First-principles data

With harmonic transition-state theory on rev-vdW-DF2, we obtain for the elementary step CH₃C* → CH₂C* + H* at the Ni/Si-terminated (111) surface of NiSi (remark: this method missed its lab check on barriers) a log10 k_fwd (s⁻¹) at 200 °C of 4.4, a log10 k_fwd (s⁻¹) at 300 °C of 5.8, a log10 k_fwd (s⁻¹) at 400 °C of 6.8 and a log10 of the reverse rate constant in s⁻¹ at 300 °C, per site at unit coverages of 3.6.
Calculations on the reaction WF6 → WF5* + F* at a full inhibitor layer of acetylacetone (enol) (bound by Hacac + NH2* → C5H7O2* + NH3; 3.4 per nm²), less one molecule per cell, on amorphous Si₃N₄ with surface densities of 4.3 NH₂ and 4.3 NH per nm² (1.16 nm² of surface per supercell) with r2SCAN+rVV10 (remark: not checked against measurements; an unconfirmed saddle; its edge-sharing tetrahedra may be unusually reactive; one patch of a glass that a learned potential made; the slab has a lower form) yield a saddle-point energy relative to the isolated reactants of 1.06 eV, an activation barrier relative to the adsorbed state of 1.53 eV and an increase in TS energy caused by the inhibitor, relative to the uninhibited surface, each at its best site of 1.60 eV.
Calculations on brittle cleavage along a (0001) sheet of Se solutes occupying Co lattice sites in cobalt metal in P6₃/mmc (4.78 Se atoms/nm² (1 per 4 primitive surface cells), charge-neutral supercell, cleaved between atomic layers 1.98 Å apart) with r2SCAN on rescaled PBEsol geometries (remark: the same calculation in PBEsol missed its lab check) yield a relaxed ΔW_sep per Se atom (bulk-to-surface E_seg, negative if embrittling) of -2.29 eV and a relative change in relaxed work of separation with respect to the pure crystal of -39.6 %.
With rev-vdW-DF2, we obtain for CN adlayer on the Cu(111) surface (slab area 0.9 × 10⁻¹⁴ cm² per cell) (remark: a forced packing, past saturation) a surface work function at 14.4 adsorbates/nm² of 9.51 eV and a mean atoms-in-molecules (Bader) net charge per adsorbate at 14.4 per square nanometre of -0.38 e.
Calculations on SiGe (F-43m) with P replacing 3.12% of the Si atoms (7.3×10²⁰ cm⁻³) (ordered alloy, periodically repeated neutral dopants, lattice constants fixed at the undoped r2SCAN values, no SOC) with LAK on r2SCAN geometries (remark: not checked against measurements) yield an EF − EC (undoped host with the same number of electrons in jellium) of 0.226 eV.
Calculations on a free-standing (-201) film of 6 cation layers cut from θ (C2/m) Al2O3 (indexed on a 11.8 × 2.9 × 5.6 Å cell, bare) with r2SCAN+rVV10 (remark: not checked against measurements) yield a mean cation Bader charge QB in cation layer 1 from the surface, averaged over the upper and lower faces of 2.49 e, a mean cation Bader charge QB in cation layer 2 from the surface, averaged over the upper and lower faces of 2.50 e and a mean cation Bader charge QB in cation layer 3 from the surface, averaged over the upper and lower faces of 2.50 e.
Calculations on Ta→Rh substitution (Ta in place of Rh) at the Σ3 (112)[1-10] symmetric tilt GB in CsCl-structure RhAl (most stable site, solute coverage of 1 atom per 0.87 nm²) with DFT (r2SCAN) yield a minimum Ta-Al distance from the solute of 2.61 Å, a minimum Ta-Rh distance from the solute of 2.87 Å, a net Bader charge of the Ta solute of -0.35 e, a Hirshfeld-projected local moment on the Ta impurity atom of 0.00 μB and an atomic volume of the Ta solute (Voronoi) of 14.8 Å³.
With HISS, we obtain for Be on Si's site in α-quartz SiO2 in P3221 (net spin 1 μB at charge +1 and 0 μB at charge 0) (remark: the same atoms are lower as another defect; the spin is unsure; such values missed their lab check) a free-to-bound emission linewidth at 0 K (electron capture in charge state +1) of 0.74 eV.
With r2SCAN on r2SCAN+rVV10 geometries, we obtain for an O atom (in OS; bonded to S, and to Ru of the surface) of reacted SOCl2 (split into OS (on Ru) and 2 × Cl (on Ru)) on Ru(0001), with a quarter layer of O in hcp hollows (2×2) (coverage 0.99 per nm²) (remark: other products may be lower) an initial-state Bader charge of O (no core hole) of -1.06 e, a Bader charge on core-ionised O, counting the hole's positive charge of -0.72 e and an adsorbate's uptake of Bader electrons in response to core ionisation (overstates the charge transfer) of 0.84.
Calculations on one triplet O2 molecule in silicon (amorphous, hydrogenated, 10 at.% H, cell formula H₁₂Si₁₀₈) (energetically preferred site in one glass model, centered 2.67 Å from the nearest atom of the unperturbed network, closest approach O–H at 2.56 Å) with r2SCAN+rVV10 (remark: not checked against measurements; a learned potential made the glass; the search can miss sites where the gas takes an electron or reacts; for the intact gas, which may also react with the glass) yield a gas insertion energy E_ins (w.r.t. the free gas, negative for binding) of -0.35 eV and a vibrational zero-point contribution to the solution energy E_sol of 0.01 eV.
With B2GP-PLYP-D3(BJ)//ωB97X-D3(BJ), we obtain for gaseous CH2FCl (name: chlorofluoromethane) (remark: not checked against measurements; not a one-electron transition, so may not be a spectrum's first strong band) an E(neutral) − E(anion) at the optimised anion geometry (weakly bound fragments) of 3.89 eV.
With PBEsol ΔSCF on r2SCAN geometries, we obtain for an O interstitial (Oᵢ) in 4H-carborundum (4H polytype, charge 0, on the C site with 4 Si at 1.88 to 1.90 Å, atom: O with 1 C at 1.41 Å and 2 Si at 1.59 to 2.00 Å, part of the defect) (remark: such values missed their lab check) an O 1s core-level binding energy shift relative to substitutional O on the C site in charge state +2 of -2.01 eV.
Calculations on the reaction SiHCl3(g) → SiHCl2* + Cl* (dissociative adsorption; the two halves go to the two atoms of one dimer) at whichever two nearby dimer atoms give the lowest path (bare Si and bare Si) on clean 2×1 reconstruction of Si(001), using a four-dimer slab cell (slab model with a 1.18 nm² lateral cell) with transition-state theory on RPBE//r2SCAN+rVV10 (remark: r2SCAN+rVV10 missed its lab check on barriers) yield a log10 of the reaction rate per free site in s⁻¹ from the gas at 1 Torr and 400 °C of -2.4, a log10 of the reaction rate per free site in s⁻¹ from the gas at 1 Torr and 600 °C of -1.6, a log10 of the reaction rate per free site in s⁻¹ from the gas at 1 Torr and 800 °C of -1.0 and a log10 of the reaction rate per free site in s⁻¹ from the gas at 1 Torr and 1000 °C of -0.6.
Calculations on the gas-phase reaction MoOCl4 + Si(OOH)(OSiH3)3 → MoO(OOSi(OSiH3)3)Cl3 + HCl (second reactant: a molecular model of a hydroperoxide; surface modeled: silica) with ωB97M-V//ωB97X-D3(BJ) (remark: not checked against measurements; the new group bends back onto the metal, which a surface may not allow) yield an enthalpy change from reactants to products at 298 K of -35.8 kJ mol⁻¹, a ΔG of reaction at 100 °C and 1 bar of -9.4 kJ mol⁻¹, a ΔG of reaction at 200 °C and 1 bar of -2.7 kJ mol⁻¹, a ΔG of reaction at 300 °C and 1 bar of 3.9 kJ mol⁻¹ and a ΔG of reaction at 400 °C and 1 bar of 10.3 kJ mol⁻¹.
Calculations on MoI₃ on Mo(111) with rev-vdW-DF2 yield an adsorption-induced change in zero-point energy of 0.02 eV, a Bader charge on the adsorbate (net) of -1.13 e, an adsorbate-induced work function change, one adsorbate per 1.2 nm² of -0.17 eV and a wavenumber of the stiffest harmonic adsorbate mode of 213 1/cm.
With LAK on r2SCAN geometries, we obtain for a Zn atom (bonded to 5 O; 3.58 Å from the defect) at an O vacancy (charge 0; the missing O was bonded to 1 In, 1 Ga and 2 Zn; nearest metals Ga at 1.5 Å, In at 1.9 Å, Zn at 2.4 Å, Zn at 2.5 Å and Zn at 3.6 Å) in low-density a-InGaZnO₄ (ρ = 5.24 g/cm³) (remark: such values missed their lab check; a learned potential made the glass; the sign means little, as η is near 1) a ⁶⁷Zn NQCC (C_Q) of -22.5 MHz.
Calculations on a W interstitial (Wᵢ) in molybdenum mononitride in Pnma with PBEsol on r2SCAN geometries (remark: not checked against measurements; the perfect host can distort, which makes this less sure; it pushes an atom of Mo off its site) yield a W defect formation energy (reference: elemental bulk W) of 8.85 eV.
Calculations on the reaction of HF with SiH₃–GeH₃ (model compound for SiGe) that cleaves the Si–Ge linkage in aqueous solution (microsolvated by 3 extra waters, 1 mol/L etchant, associative route) with DLPNO-CCSD(T)/CBS//B3LYP-D4 plus ωB97M-V/SMD solvation (remark: this method missed its lab check; ωB97M-V's barriers for Ge and SiGe are far above those from measured etch rates) yield a Gibbs energy of activation at 25 °C taken as the largest increase from the reactants or any preceding minimum of 95.4 kJ mol⁻¹ and a log10 of the pseudo-first-order Eyring rate constant per bond in s⁻¹ at 25 °C and 1 mol/L etchant of -3.9.
With HISS, we obtain for H interstitial in amorphous In-Ga-Zn-O (In:Ga:Zn = 4:1:1) (model 5 (174 atoms/cell), Fermi level at EC, reservoir ½H₂) (remark: a learned potential made the glass; not checked against measurements) an E_form at the most stable site (q = -1, hydride only for q = -1) of 0.18 eV.
With r2SCAN+rVV10, we obtain for trimethoxy(propyl)silane adsorbed on O-terminated TiN(111) with 1 ML O on the sites of the next N layer and H on 1/3 of the O atoms (0.93 nm² of surface per supercell) (remark: includes a surface proton's move) an adsorption-induced dipole moment per cell, positive if its positive end points away from the surface of 0.42 e Å, a work function change upon adsorption of -0.83 eV, a shift in the adsorption energy due to zero-point vibrations of 0.06 eV and a harmonic adsorption entropy at 250 °C and 1 bar of -217 J/(mol K).
With PBE0-D3(BJ)//ωB97X-D3(BJ), we obtain for an intermediate of the gas-phase ligand exchange Rh(CH2CHCHCH2)Cp + AlH3 → RhH(CH2CHCHCH2) + AlH2Cp (singlet state, old and new bonds both present) (remark: not checked against measurements) an enthalpy at 298 K with respect to the infinitely separated reactants of -89.1 kJ mol⁻¹.
With PBEsol at r2SCAN's lattice, we obtain for the B–H complex (B_Mg–Hᵢ) in magnesium monoxide (charge +2, Cs symmetry, local vibrational mode: the highest of 7, mainly a stretch of O-H) an ω_harm of 3330 1/cm.
With r2SCAN + spin-orbit coupling, we obtain for AuAl in P2₁/m (crystal structure from r2SCAN, cell edges b, a, c in order of increasing length) a ⟨vF⟩ of 11.3 ×10⁵ m/s.
Calculations on Si₃Ge (P-4m2) with a substitutional Al concentration of 7.5×10²⁰/cm³ (2.08% of Si lattice sites) (ordered alloy, periodic array of neutral dopants, site beside 2 Si and 2 Ge, at the undoped r2SCAN lattice, site symmetry mm2, no spin-orbit coupling) with TASK on r2SCAN geometries (remark: not checked against measurements; another form is close in energy, and other methods may prefer it) yield a number of valence-band holes per acceptor of 1.
Calculations on adsorbed NF₃ on bare Rh(111) (molecularly adsorbed at 1.01 per nm²) with r2SCAN+rVV10 (remark: at best metastable, as a reacted form is lower in r2SCAN+rVV10) yield a Bader charge on the adsorbate (net, positive for electron loss) of -0.16 e and a Φ(with adsorbate) − Φ(without adsorbate) of -0.12 eV.
With LAK on r2SCAN geometries, we obtain for an O atom (bonded to 4 In at 2.08 to 2.59 Å) in a-In-Zn-O (cation ratio In:Zn = 5:1) (defect-free, melt-quenched sample 1) (remark: such values missed their lab check; a learned potential made the glass) a ¹⁷O NMR quadrupolar coupling parameter C_Q of -3.94 MHz.
With DFT (r2SCAN), we obtain for Ru at the C position (Ru_C) in tantalum(IV) carbide in Fm-3m (remark: not checked against measurements) a Ru impurity formation energy, referenced to bulk Ru and diamond of 5.56 eV.
Calculations on the conversion of Ti(N(CH₃)₂)Cl₂* to TiCl₂* plus N(CH₃)₂* on the Al₃Ti(110) slab terminated by aluminum with harmonic transition-state theory on r2SCAN+rVV10//rev-vdW-DF2 (remark: the same calculation in rev-vdW-DF2 missed its lab check on barriers; may include the slab's own magnetism) yield a log10 k_fwd (s⁻¹) at 200 °C of 4.0, a log10 k_fwd (s⁻¹) at 300 °C of 5.5, a log10 k_fwd (s⁻¹) at 400 °C of 6.6 and a log10 of the reverse rate constant in s⁻¹ at 300 °C, per site at unit coverages of 6.0.
With B2GP-PLYP-D3(BJ)//ωB97X-D3(BJ), we obtain for the gas-phase dissociative electron attachment e⁻ + Si(OH)(OEt) → Si(OEt)⁻ + OH (remark: not checked against measurements) a thermodynamic threshold energy at 0 K of 4.91 eV.
Calculations on the C–Zr complex (C_O–Zr_Hf) in monoclinic hafnium(IV) oxide (q = +3, 3-coordinate O site, point group C1) with DFT (r2SCAN) yield a ⟨d(C–O)⟩ over 2 O neighbors of the defect C of 1.400 Å and a net μ_spin of 1 μB.
Calculations on gaseous GaMe2Br (name: bromodimethylgallium) with CCSD(T)//ωB97X-D3(BJ) yield a vertical ionization energy of 9.86 eV.
With PBEsol + Kubo-Greenwood, we obtain for randomly placed Ti atoms on Si sites in TiSi in Pnma (12.0 per 100 lattice sites, or 24% of the Si sites, atoms at rest, averaged over directions) (remark: not checked against measurements; may be somewhat high, as the method gives the perfect crystal a resistivity too; the host has few or slow carriers, so it may be off severalfold; run without spin, though such a defect may be magnetic; the lattice partly rebuilt itself on relaxing; a cell changed shape, which a film might not allow) a ρ_res of 180 uOhm cm and a residual electrical resistivity normalized by defect concentration of 15 μΩ cm per % of sites.